Calculated properties

crystal	space group	case	theory	remark	result
orthorhombic Sc3RhGaAl2Ge2	#38	-	r2SCAN	-	lattice constant a 4.060 Å; b 11.48 Å; unit-cell edge length c 6.670 Å; crystallographic density D_x 5.411 g/cm3; average nearest-neighbor distance 2.635 Å; average distance from Ge to its 9 nearest neighbors 2.766 Å
rhombohedral W3Mo3RuIr	#146	neutral point defect Ru_Ir, 32-atom cell	HISS	-	D(E) averaged from about 0.4 eV below to about 0.4 eV above E_F 0.695 states/eV per atom
orthorhombic Mg5Pt6In	#71	-	PBEsol	-	ΔH_f -0.78 eV/atom
orthorhombic BaZnGa	#62	neutral point defect Ga_Zn, 24-atom cell	PBEsol	-	D(E) averaged from about 0.4 eV below to about 0.4 eV above E_F 0.607 states/eV per atom
cubic PtAg3	#221	point defect Zn_Pt, 1 in 8	HSEsol	-	D(E) averaged from about 0.4 eV below to about 0.4 eV above E_F 0.205 states/eV per atom
rhombohedral VSnO2	#166	(11-20) face, 7.6 Å film	PBEsol	doubtful	surface formation energy 0.64 J/m^2
orthorhombic CdMgZnO3	#36	-	MACE-MPA-0 (machine-learned potential)	-	ΔH_f -1.82 eV/atom
monoclinic FePd6Zn5	#12	(100) face, 6.5 Å film	PBEsol	-	magnetic moment 0.30 Bohr magnetons per atom
tetragonal Zr3Co2Au	#123	neutral point defect Zr_Co, 24-atom cell, from the pure elements	PBEsol	-	E_form 1.69 eV
CoNiCu5	C2/c	-	HSE06	doubtful: it includes the strain energy of another functional's geometry	energy relative to the composition-weighted average of Co2Cu5 and Ni2Cu5 in their Immm forms -39.42 meV per atom
monoclinic strontium triarsenide	#12	-	r2SCAN	-	D(E) averaged from about 0.4 eV below to about 0.4 eV above E_F 0.085 states/eV per atom
cubic MoCo2Al	#225	(110) face, 10.3 Å film	HSE06	doubtful: it includes the strain energy of another functional's geometry	surface formation energy 2.70 J/m^2
tetragonal HfNbO4	#113	neutral point defect v_Nb, 24-atom cell, from the pure elements	MACE-MPA-0 (machine-learned potential)	-	E_form 3.92 eV
cubic YbPd2	#227	-	SCAN	-	atomic volume 17.6 Å3/atom
In2AlAs3	C2	-	LAK	doubtful: it includes the strain energy of another functional's geometry	ΔH_f -0.48 eV/atom
trigonal BaScP2O8	#164	point defect Se_P, 1 in 6	HSE06	doubtful: it includes the strain energy of another functional's geometry	substitution energy E_sub 3.99 eV
rhombohedral CdZn2S3	#160	neutral point defect v_S (next to 1 Cd and 3 Zn), 24-atom cell	GW (G0W0@PBEsol)	-	theoretical widest band gap in the vicinity of the Fermi level 2.161 eV; theoretical occupied-unoccupied gap 2.161 eV
rhombohedral Y8PtSe3S4	#166	neutral point defect v_Y (next to 3 S and 3 Se), 64-atom cell, from the pure elements	r2SCAN+SOC	doubtful: it includes the strain energy of another functional's geometry	E_form 1.35 eV
rhombohedral Hf2PtNiSi2	#160	(11-20) face, 6.3 Å film	PBEsol	-	workfunction 4.20 eV
triclinic Cd4Sn5GeO16	#2	neutral point defect v_O (site 4 of 8), 52-atom cell	GW (G0W0@r2SCAN)	-	theoretical widest band gap in the vicinity of the Fermi level 2.260 eV; theoretical occupied-unoccupied gap 2.260 eV
hexagonal W3MoS6Se2	#187	neutral point defect v_Se, 36-atom cell	r2SCAN+rVV10	-	average outward relaxation of the first-neighbor shell around the defect -0.070 Å; maximum atomic displacement in the host lattice 0.076 Å
monoclinic Mg2AgInSe4	#8	-	BLYP	doubtful: it includes the strain energy of another functional's geometry	ΔH_f -0.93 eV/atom
cubic Nb6CoRh	#200	-	PET-OMat-S (machine-learned potential)	-	atomic volume 16.9 Å3/atom
monoclinic In2Al	#15	-	r2SCAN	-	lattice constant a 9.030 Å; b 7.038 Å; unit-cell edge length c 5.657 Å